Computed values

* α-cristobalite SiO2(101) slab bearing 4.9 single silanols (≡Si-OH) per square nanometer of surface, band of the O-H stretch of weakly hydrogen-bonded OH bonded to Si (the lower in wavenumber of 2 such; one mode per cell) at the reacting site after the step O-SiMe3* + MoO2Cl2 → O-MoO2Cl* + SiMe3Cl (earlier: SiMe3(NMe2) binds at O-H and loses NMe2 as HNMe2), 1.6 nm² cell: r2SCAN+rVV10 (remark: not checked against measurements; the product may have lower forms) per-cell infrared absorption intensity for light polarized normal to the surface 4.4 km/mol